Computed values

compound & symmetry & functional & electron effective mass [m_e] & experiment \\
\hline
defect chalcopyrite CdIn2Se4 & - & r2SCAN+rVV10 & 0.15 & CdIn2Se4 (phase not stated): electron mass 0.15 m_e (approximate, nearly independent of composition across the CdIn2Se4-CdIn2Te4 alloys, thermoelectric power) \\
barium tin telluride (BaSn2Te3) & #15 & r2SCAN+rVV10 & 0.36 & - \\
K4HfS4 & P-1 & r2SCAN+rVV10 & 0.58 & - \\
RbKGeSe3 & #2 & r2SCAN+rVV10 & 1.20 & - \\